DFT results

the bcc Mo(110) / 4 atomic planes of rock-salt TaC(001) / bcc Mo(110) junction, listed from the bottom up, matched at 7:5:7 surface cells, strained by up to 0.8%, each crystal's close-packed rows turned from the last one's by 9° then 9° by DFT-PBEsol (remark: the same calculation in r2SCAN missed its lab check; an idealized interface) -> work of adhesion Wad of the interface between TaC and the top Mo layer 3.62 J/m2
interface in the body-centred cubic Mo(110)/CsCl-type RuAl(110) stack, listed bottom to top, 4:2 surface-cell match, strain ≤ 2.8%, close-packed rows parallel by DFT-PBEsol (remark: the same calculation in r2SCAN missed its lab check; an idealized interface) -> adhesion work of RuAl atop Mo 5.69 J/m2
fcc Ir(111) / 4 atomic planes of W2N (fcc metal with ordered N in half of its octahedral holes)(001) / fcc Ir(111) junction, stack listed bottom to top, 15:5:15 surface unit cells, maximum strain 2.8%, twist between close-packed rows of successive crystals 4° then 4°, leads aligned by DFT-PBEsol (remark: the same calculation in r2SCAN missed its lab check; an idealized interface; a layer is distorted or partly rebuilt) -> work of adhesion Wad of the interface between W2N and the top Ir layer 4.73 J/m2
bcc Mo(110) / 9 atomic planes of O-terminated monoclinic MoO2(010) / hcp Ru(0001) junction, bottom-up layer order, 23:6:27 surface meshes in the common cell, largest strain 4%, in-plane misorientation of close-packed rows 5° between layers 1 and 2 and 24° between layers 2 and 3 by RPBE (remark: the same calculation in r2SCAN missed its lab check; an idealized interface; a layer is distorted or partly rebuilt; a lower structure may exist) -> ideal work of adhesion between the MoO2 layer and the molybdenum below it 1.74 J/m2, work of adhesion Wad of the interface between MoO2 and the top Ru layer 0.69 J/m2
(111)/(110) interphase boundary between fcc copper and CsCl-structure OsSi, listed bottom to top, 18:8 surface-cell match, strain ≤ 1.5%, close-packed rows parallel by RPBE (remark: the same calculation in r2SCAN missed its lab check; an idealized interface) -> adhesion work of OsSi atop Cu 2.06 J/m2
interface between bcc niobium (110) and fcc rhodium (111), sequence from the lowest layer up, 9:11 near-coincidence of surface cells, strains within 0.3%, 5° rotation between one crystal's close-packed rows and the next's by DFT-PBEsol (remark: the same calculation in r2SCAN missed its lab check; an idealized interface) -> Nb/Rh work of adhesion, Nb lower and Rh upper 5.33 J/m2
bcc Mo(110) / 3 atomic planes of N-terminated rock-salt TiN(111) / bcc W(110) junction, bottom-up layer order, 10:9:10 surface-cell ratio, up to 1.1% applied strain, close-packed rows parallel by DFT-PBEsol (remark: the same calculation in r2SCAN missed its lab check; an idealized interface) -> ideal work of adhesion between the TiN layer and the molybdenum below it 5.07 J/m2, work of adhesion Wad of the interface between TiN and the top W layer 5.32 J/m2
the fcc Ir(111) / 1 atomic plane of bcc Mo(110) / fcc Ir(111) junction, listed from the bottom up, matched at 15:14:15 surface cells, strained by up to 1.4%, each crystal's close-packed rows turned from the last one's by 11° then 11°, the two leads twinned by DFT-r2SCAN (remark: this method missed its lab check; an idealized interface; a layer is distorted or partly rebuilt) -> Wad (Mo/upper Ir) 6.51 J/m2